DFT results

When the (O_N + C_N) complex in w-AlN (charge -1, spin 1/2, about Cs symmetry, nucleus: Al with 4 N at 1.87 to 1.90 Å, 3.13 Å from the atom with the most spin, mean of 2 alike) is calculated with PBEsol on HSE06 geometries (remark: this charge is never the stable one; the isotropic part lacks core polarization), the isotropic ²⁷Al hyperfine coupling a is 35.3 MHz and the axial ²⁷Al hyperfine coupling b (A∥ = a + 2b) is 1.01 MHz.